{"formula": "Ti5C4O", "sg": "#166", "xc": "r2SCAN+rVV10", "mean density of states in a window of roughly ±0.4 eV centred on EF [states/eV per atom]": 0.362}
{"formula": "ordered ZnS0.25Se0.75", "sg": "#156", "case": "neutral Cu interstitial (Cu_i), 32-atom host supercell", "xc": "PBEsol+U", "remark": "doubtful: the moment doesn't fit the electron count, so bands are partly filled on this k-mesh", "net μ_spin per cell [Bohr magnetons]": 0.663, "maximum local spin moment [Bohr magnetons]": 0.109}
{"formula": "Mn4AuC2As", "sg": "#187", "case": "(11-20)-oriented surface, 7.4 Å thick film", "xc": "DFT (r2SCAN)", "mean density of states in a window of roughly ±0.2 eV centred on EF [states/eV per atom]": 0.467, "spin polarization near EF [%]": -3.10, "maximum local spin moment [Bohr magnetons]": 3.489}
{"formula": "Ta5W4Pd", "sg": "#123", "case": "neutral Ta vacancy (V_Ta) (next to 4 Pd, 6 Ta and 4 W), 40-atom host supercell", "xc": "DFT (r2SCAN)", "mean density of states in a window of roughly ±0.4 eV centred on EF [states/eV per atom]": 0.675}
{"formula": "BaSrTl4O4", "sg": "#10", "xc": "rev-vdW-DF2", "remark": "doubtful: it relaxed to a cell whose proportions differ from the given one's by over 8%", "average volume per atom [Å³ per atom]": 22}
{"formula": "LaAgIn5", "sg": "#123", "case": "neutral In vacancy (V_In) (11-fold site), 28 atoms per supercell, pure elements as reference", "xc": "DFT (r2SCAN)", "formation enthalpy [eV]": 0.8}
{"formula": "BaMgPt2In", "sg": "#119", "xc": "DFT-LDA", "enthalpy of formation [eV/atom]": -0.8}
{"formula": "CaPtPdIn", "sg": "#216", "xc": "DFT (r2SCAN)", "average volume per atom [Å³ per atom]": 19}
{"formula": "Sc2InSe", "sg": "#194", "xc": "r2SCAN+SOC", "mean density of states in a window of roughly ±0.2 eV centred on EF [states/eV per atom]": 0.575}
{"formula": "Ta3Co8Sn", "sg": "#160", "xc": "DFT (PBEsol)", "magnetic moment [μB/atom]": 0.2}
{"formula": "ZnSnBi2", "sg": "#122", "case": "(1 1 0)-oriented surface, 9.1 Å thick film", "xc": "optB86b-vdW", "remark": "doubtful: it includes the strain energy of another functional's geometry", "E_surf [J/m2]": 0.5}
{"formula": "ZrMnZn3Cu", "sg": "#160", "xc": "DFT (PBEsol)", "compression modulus [GPa]": 130}
{"formula": "Sr3Al2Ge2", "sg": "#71", "case": "(0 1 0)-oriented surface, 4.8 Å thick film", "xc": "hybrid DFT (HSE06)", "theoretical band gap [eV]": 0.0}
{"formula": "K2RuBr6", "sg": "C2/m", "xc": "PET-OMat-S (machine-learned potential)", "average volume per atom [Å³ per atom]": 33}
{"formula": "MgWPt2", "sg": "#123", "case": "neutral Pt on the Mg site (Pt_Mg), 32-atom host supercell", "xc": "DFT (r2SCAN)", "mean density of states in a window of roughly ±0.4 eV centred on EF [states/eV per atom]": 0.452}
{"formula": "LaNiBi", "sg": "P63/mmc", "case": "P substituting for Bi, 1 in 12", "xc": "hybrid DFT (HSE06)", "mean density of states in a window of roughly ±0.4 eV centred on EF [states/eV per atom]": 0.328}
{"formula": "VPd", "sg": "#129", "case": "(0 0 1)-oriented surface, 11.9 Å thick film", "xc": "DFT (PBEsol)", "work function Φ [eV]": 4.9}
{"formula": "LaAl4", "sg": "I4/mmm", "case": "neutral B interstitial, 25-atom cell, La-rich", "xc": "r2SCAN+rVV10", "formation enthalpy [eV]": 1.9}
{"formula": "Ba2Cu2SSe2", "sg": "#12", "case": "neutral Se vacancy (V_Se), 28 atoms per supercell, pure elements as reference", "xc": "r2SCAN+D4", "formation enthalpy [eV]": 3.9}
{"formula": "TiAg8", "sg": "#139", "xc": "DFT (r2SCAN)", "density ρ [g/cm³]": 9.689, "nearest-neighbor distance averaged over all atoms [Å]": 2.897, "a [Å]": 8.732, "lattice constant c [Å]": 4.094, "average distance between Ag and its 12 nearest neighbours [Å]": 2.907}
{"formula": "Co3Ag2Cu3", "sg": "#8", "case": "neutral Co on the Ag site (Co_Ag) (site 2 of 2), 24-atom host supercell", "xc": "HSE12", "mean density of states in a window of roughly ±0.4 eV centred on EF [states/eV per atom]": 0.234}
{"formula": "CsAuClF2", "sg": "#12", "case": "(1 0 0)-oriented surface, 9.4 Å thick film", "xc": "r2SCAN+SOC", "ionization potential [eV]": 5.8}
{"formula": "beryllium monoxide", "sg": "#176", "case": "neutral Be vacancy (V_Be), 36-atom host supercell", "xc": "DFT (r2SCAN)", "net μ_spin per cell [Bohr magnetons]": 1.999, "maximum local spin moment [Bohr magnetons]": 0.526}
{"formula": "Mn4Fe4Co", "sg": "#139", "xc": "DFT (PBEsol)", "mean density of states in a window of roughly ±0.4 eV centred on EF [states/eV per atom]": 1.244, "spin polarization near EF [%]": 25.95, "maximum local spin moment [Bohr magnetons]": 2.011}
{"formula": "Zr6NO", "sg": "R-3", "case": "neutral O vacancy, 32-atom cell, from the pure elements", "xc": "DFT (r2SCAN)", "formation enthalpy [eV]": 6.1}
{"formula": "Ag9Zn2Ga", "sg": "#123", "xc": "DFT (r2SCAN)", "a [Å]": 4.085, "lattice constant c [Å]": 11.95}
{"formula": "trigonal gadolinium(III) hydride", "case": "neutral Li interstitial (Li_i), 24-atom host supercell", "xc": "DFT (r2SCAN)", "mean density of states in a window of roughly ±0.4 eV centred on EF [states/eV per atom]": 0.091, "net μ_spin per cell [Bohr magnetons]": 42.31, "maximum local spin moment [Bohr magnetons]": 6.786}
{"formula": "ZrNbMoIr", "sg": "F-43m", "xc": "DFT (r2SCAN)", "a [Å]": 6.486}
{"formula": "YAg3Pd8Bi4", "sg": "#139", "xc": "DFT (PBEsol)", "average volume per atom [Å³ per atom]": 18}
{"formula": "PbZrO3", "sg": "Imma", "case": "Ga substituting for Pb, 1 in 8", "xc": "hybrid DFT (HSE06)", "remark": "doubtful", "theoretical maximum bandgap in the neighbourhood of the Fermi energy [eV]": 1.604}
{"formula": "HfNi2Cu", "sg": "#139", "case": "(1 0 0)-oriented surface, 5.6 Å thick film", "xc": "DFT (PBEsol)", "work function Φ [eV]": 4.2}
{"formula": "astatine", "sg": "#64", "xc": "vdW-DF-cx", "theoretical minimum direct band gap [eV]": 0.931}